First-principles data

Calculations on In_Au in Y5Rh2Au (No. 69) (sublattice concentration 1/4) with PET-OMAD-S (machine-learned potential) yield a ΔE_sub of 0.4 eV.
With BLYP, we obtain for WMoC(100) surface (No. 29) (12.1 Å thick film) (remark: doubtful: it includes the strain energy of another functional's geometry) a surface energy γ of 2.4 J m-2.
With HISS, we obtain for Co4AsSb3 (No. 25) (remark: doubtful: the cells may be in different spin or electronic states, so their differences needn't come from the stated change) an electronic DOS in a window of about ±0.4 eV centered on the Fermi energy of 0.433 states/eV per atom.
Calculations on In_Pd in Rh7Pd (No. 225) (sublattice concentration 1/4) with r2SCAN yield a ΔE_sub of -0.9 eV.
Calculations on B_C in HfTaCN (No. 156) (sublattice concentration 1/9) with PBEsol yield an electronic DOS in a window of about ±0.4 eV centered on the Fermi energy of 0.203 states/eV per atom.
Calculations on Ta substituting for Zr in ZrRu3C (Pm-3m) (1 in 8) with SCAN yield an electronic DOS in a window of about ±0.4 eV centered on the Fermi energy of 0.300 states/eV per atom.
With EV93, we obtain for Ta3O7F(010) surface (No. 65) (5.3 Å thick film) an ionisation energy of 5.4 eV.
With PET-OMAD-S (machine-learned potential), we obtain for a neutral N vacancy in CaZrN2 (R-3m) (28-atom cell, from the pure elements) an E_form of 3.7 eV.
With r2SCAN, we obtain for AgBS2 (R3c) a C13 of 26.64 GPa, a C33 of 27.19 GPa, a C44 of 5.34 GPa, a median optical excitation energy of 6.221 eV and a ν_VRH of 0.378.
Calculations on Mg2Zr2Ti(110) surface (No. 139) (6.4 Å thick film) with LDA (remark: doubtful: it includes the strain energy of another functional's geometry) yield a surface energy γ of 1.5 J m-2.
With HSE06, we obtain for LaVO3(100) surface (No. 62) (5.5 Å thick film) (remark: not the ground state; doubtful) a theoretical band-gap energy of 1.8 eV. Experiment gives bulk LaVO3 (perovskite, Pnma) an optical gap of 1.0 eV (approximate value).
With EAM (force field), we obtain for Fe2CoPd3 (No. 123) (remark: without LO-TO splitting) a top zone-centre optical mode of 250 cm^-1.
With r2SCAN, we obtain for O_i^× in PtPbAsO6 (No. 149) (27 atoms/cell) a maximum displacement of a host atom from its unrelaxed position of 0.396 angstrom.
Calculations on a neutral Cd vacancy (next to 4 Se) in Cd5S2Se3 (I-4m2) (30-atom cell, from the pure elements) with PET-OMat-S (machine-learned potential) yield an E_form of 3.2 eV.
Calculations on MoPt(101) surface (No. 123) (9.0 Å thick film) with PBEsol yield a surface energy γ of 2.4 J m-2.
With PET-OMAD-S (machine-learned potential), we obtain for WS3 (No. 129) a B_0 of 24 GPa.
With PBEsol, we obtain for Pt2AgZn2(100) surface (No. 127) (3.7 Å thick film) a work function of 5.0 eV.
With PBEsol, we obtain for Au4Li2Pd (No. 71) an atomic volume of 16 Å3/atom.
With TASK, we obtain for MgZn2HgSe2Te2 (Pm) a hole effective mass (harmonic mean over directions) of 0.308 m_e.
With PBEsol, we obtain for N_O (next to 2 Cu) in Ba2CuO3 (No. 71) (sublattice concentration 1/15) an electronic DOS in a window of about ±0.4 eV centered on the Fermi energy of 0.192 states/eV per atom.
With PET-OMAD-S (machine-learned potential), we obtain for V_Sn^× (next to 3 Cu) in Sr3CuSn3 (No. 2) (supercell size: 28 atoms, reference: pure elements) an E_form of 1.8 eV.
Calculations on MoIr5Al4 (No. 123) with HSE06 (remark: doubtful) yield an electronic DOS in a window of about ±0.4 eV centered on the Fermi energy of 0.176 states/eV per atom.
Calculations on O_N (next to 4 Sc and 2 Ti) in Sc2Ti2N3 (No. 2) (sublattice concentration 1/15) with HSE06 yield an electronic DOS in a window of about ±0.4 eV centered on the Fermi energy of 0.277 states/eV per atom.
Calculations on HfNbAg (No. 129) with PBEsol yield an electronic DOS in a window of about ±0.2 eV centered on the Fermi energy of 0.780 states/eV per atom, a G_H of 59.16 GPa, an aggregate Young's modulus Y (VRH) of 156.2 GPa, a C11 of 212.6 GPa, a C12 of 105.7 GPa and a C13 of 115.8 GPa.